DFT results

Compound; Symmetry; Case; Functional; Index of refraction at λ = 405 nm (if hν is below the direct bandgap); Birefringence at 405 nm (if below the direct band gap)
B3AsSe6; Pa-3; gap: HSE06, wavelength: 405, thickness: 500; r2SCAN with independent particles and HSE06's gap, at 405 nm; 2.63; 0.000